compound & space group & functional & remark & energy of formation [eV per atom] \\
\hline
NiCuAl & Imma & HSE06 & doubtful: it includes the strain energy of another functional's geometry & -0.09 \\